Simulation summary

formula & symmetry & theory & remark & result \\
\hline
DyCo2Ge2 & I4/mmm, tetragonal & r2SCAN & - & percent change of axes for 1 percent of volume (a) 0.37; percent change of axes for 1 percent of volume (c) 0.27 \\
iron aluminate & I4_1/amd, tetragonal & r²SCAN+U & - & percent change of axes for 1 percent of volume (a) 0.36; percent change of axes for 1 percent of volume (c) 0.29 \\
VCoB3 & Cmcm, orthorhombic & r2SCAN & - & percent change of axes for 1 percent of volume (a) 0.40; percent change of axes for 1 percent of volume (b) 0.28; percent change of axes for 1 percent of volume (c) 0.31 \\
Cd3O2S & Cc, monoclinic & r2SCAN & - & percent change of axes for 1 percent of volume (a) 0.36; percent change of axes for 1 percent of volume (b) 0.27; percent change of axes for 1 percent of volume (c) 0.40 \\
EuSn & Cmcm, orthorhombic & r2SCAN & - & percent change of axes for 1 percent of volume (a) 0.37; percent change of axes for 1 percent of volume (b) 0.31; percent change of axes for 1 percent of volume (c) 0.31 \\
GdNbO4 & C2/c & r2SCAN & - & percent change of axes for 1 percent of volume (a) 0.42; percent change of axes for 1 percent of volume (b) 0.45; percent change of axes for 1 percent of volume (c) 0.33 \\
La3Ir & Pnma, orthorhombic & r2SCAN & - & percent change of axes for 1 percent of volume (a) 0.20; percent change of axes for 1 percent of volume (b) 0.45; percent change of axes for 1 percent of volume (c) 0.35 \\
tantalum nitride & P-62m, hexagonal & r2SCAN & - & percent change of axes for 1 percent of volume (a) 0.35; percent change of axes for 1 percent of volume (c) 0.30 \\
Ba2WO5 & Pnma & r2SCAN & - & percent change of axes for 1 percent of volume (a) 0.44; percent change of axes for 1 percent of volume (b) 0.28; percent change of axes for 1 percent of volume (c) 0.28 \\
CaGe3 & I4/mmm, tetragonal & r2SCAN & In frozen waves, with the same functional and other k-points, the mode nearest to the one at 25 cm⁻¹ lies at 45, so that frequency is doubtful & percent change of axes for 1 percent of volume (a) 0.34; percent change of axes for 1 percent of volume (c) 0.33 \\
LaPdIn2 & Cmcm, orthorhombic & r2SCAN & - & percent change of axes for 1 percent of volume (a) 0.14; percent change of axes for 1 percent of volume (b) 0.47; percent change of axes for 1 percent of volume (c) 0.40 \\
Zn2Si2AsP3 & C2, monoclinic & r2SCAN & - & percent change of axes for 1 percent of volume (a) 0.33; percent change of axes for 1 percent of volume (b) 0.33; percent change of axes for 1 percent of volume (c) 0.34 \\
Gd2NiO4 & I4/mmm, tetragonal & r²SCAN+U & - & percent change of axes for 1 percent of volume (a) 0.37; percent change of axes for 1 percent of volume (c) 0.25 \\
Mn2GaAl & Pmmm, orthorhombic & r2SCAN & - & percent change of axes for 1 percent of volume (a) 0.27; percent change of axes for 1 percent of volume (b) 0.46; percent change of axes for 1 percent of volume (c) 0.27 \\
YFe3 & P6_3/mmc, hexagonal & r2SCAN & - & percent change of axes for 1 percent of volume (a) 0.36; percent change of axes for 1 percent of volume (c) 0.28 \\
Sr6CaHf(BO3)6 & R-3, rhombohedral & r2SCAN & - & percent change of axes for 1 percent of volume (a) 0.39; percent change of axes for 1 percent of volume (c) 0.21 \\
MnCoGe & Pnma, orthorhombic & r2SCAN & - & percent change of axes for 1 percent of volume (a) 0.57; percent change of axes for 1 percent of volume (b) 0.33; percent change of axes for 1 percent of volume (c) 0.11 \\
NiVO4 & C2/m & r²SCAN+U & - & percent change of axes for 1 percent of volume (a) 0.13; percent change of axes for 1 percent of volume (b) 0.10; percent change of axes for 1 percent of volume (c) 0.72 \\
PrCr2Si2C & P4/mmm, tetragonal & r2SCAN & - & percent change of axes for 1 percent of volume (a) 0.27; percent change of axes for 1 percent of volume (c) 0.45 \\
akimotoite (MgSiO3) & R-3 & r2SCAN & - & percent change of axes for 1 percent of volume (a) 0.28; percent change of axes for 1 percent of volume (c) 0.43 \\
Ca2Pd2Al & C2/c & r2SCAN & - & percent change of axes for 1 percent of volume (a) 0.30; percent change of axes for 1 percent of volume (b) 0.40; percent change of axes for 1 percent of volume (c) 0.27 \\
AlSiS & R-3m, rhombohedral & r²SCAN+rVV10 & - & percent change of axes for 1 percent of volume (a) 0.15; percent change of axes for 1 percent of volume (c) 0.70 \\
Ca2Pd3Ge & R-3m, rhombohedral & r2SCAN & - & percent change of axes for 1 percent of volume (a) 0.36; percent change of axes for 1 percent of volume (c) 0.27 \\
chromium dihydride & I4/mmm, tetragonal & r2SCAN & - & percent change of axes for 1 percent of volume (a) 0.33; percent change of axes for 1 percent of volume (c) 0.34 \\